compound  space group  system  functional  E_vac − E_VBM [eV]
BaGa2O4 (barium gallate)  P-31m  (0001)-oriented surface  r²SCAN  4.76
In2S2Se  P-3m1  (0001)-oriented surface  r2SCAN+rVV10  6.91